DFT results

HfPd₂Cu (P4/mmm), (110) slab, 7.1 Å film / HSE06 (remark: doubtful) / E_vac − EF 4.30 eV
BaSr₃CaZn (I4/mmm) / PBEsol / bulk modulus B 16 GPa
Hf₄CoAg (P4/mmm) / SevenNet-l3i5 (machine-learned potential) / atomic volume 19.1 Å3/atom
In₂Al₃P₄Sb (R3m), (112̄0) slab, 8.2 Å film / LAK / electron affinity (EA) 3.91 eV
InAl₂As₃ (Pmn2₁) / r2SCAN / enthalpy of formation -0.54 eV/atom
HfCrRuAl (F-43m), neutral Hf-on-Ru antisite, 32-atom cell / TM (remark: doubtful) / M_tot per cell 20 μB / maximum site-projected spin moment 2.762 μB
Ba2LaRh (P4/nmm) / PET-OMat-S (machine-learned potential) / softest optical mode frequency at q = 0 (negative if unstable) 17.97 1/cm
Al₅P₂As₂Sb (R3m), (112̄0) slab, 4.0 Å film / SevenNet-l3i5 (machine-learned potential) / γ_surf 0.56 J/m²
MgNiSi (Pnma), (010) slab, 5.9 Å film / r2SCAN / DOS within ~0.2 eV of EF 0.386 states/eV per atom
BaAg2GeSe3S (Cm) / PBEsol / DOS within ~0.4 eV of EF 0.027 states/eV per atom
2H-WS₂ (P6₃/mmc), point defect Si_S, 1 in 16 / rev-vdW-DF2 / calculated HOMO-LUMO gap 0.000 eV
NbVFe₂ (P4/mmm), (110) slab, 5.9 Å film / PBEsol+DMFT / largest persistent d-electron local moment in the paramagnet 0.637 μB / maximum instantaneous local moment of a d shell 1.952 μB / QP mass enhancement 1.627
La2Zr2O7 (Fd-3m), H substituting for O (next to 4 La), 1 in 28 / r²SCAN+rVV10 / M_tot per cell 1 μB / maximum site-projected spin moment 0.064 μB
NaCoNi₂O₆ (C2/m), (100) slab, 9.3 Å film / r2SCAN / electron affinity (EA) 6.39 eV
NpFe2Si2 (I4/mmm), (100) surface, 3.9 Å film / PBEsol+SOC (remark: doubtful) / net magnetization 0.08 μB per atom
KLiZnO₂ (C2/m), (110) slab, 9.4 Å film / HISS (remark: doubtful: it includes the strain energy of another functional's geometry) / γ_surf 0.99 J/m²
MoSSe, freestanding sheet / r2SCAN (remark: doubtful) / ionisation energy 6.20 eV
Bi3InSb2Te9, sheet / HSE06 / a-axis lattice constant 4.312 Å / lattice parameter b 11.47 Å / thickness between the outermost atoms 7.460 Å
HfTaSeS₃ (Pm) / r²SCAN+rVV10 / a-axis lattice constant 6.110 Å / lattice parameter b 3.506 Å / c-axis lattice parameter 6.009 Å / theoretical density 6.896 g cm⁻³ / mean distance to the closest neighbouring atom 2.504 Å / average distance from S to its 3 nearest neighbors 2.502 Å
Cu₂GeS₂Te (Imm2), (100) slab, 5.9 Å film / HLE16 / E_vac − EF 6.73 eV
RbAcIn₂Br₆ (R3), point defect Zn_In (site 1 of 2), 1 in 6 / PET-OMat-S (machine-learned potential) / ΔE_sub 1.52 eV
SrNiCu₂ (R3̄m), (101̄0) slab, 3.6 Å film / WC / DOS within ~0.2 eV of EF 1.027 states/eV per atom
scheelite-type BaMoO₄ / HSE06+BSE / lowest direct exciton binding energy 2.053 eV / optical gap (lowest bright exciton) 3.975 eV / BSE refractive index at 589 nm 1.939
CaSc₂Pd₂ (P4/mbm), neutral point defect V_Ca, 30-atom cell / HSE06 / DOS within ~0.4 eV of EF 0.607 states/eV per atom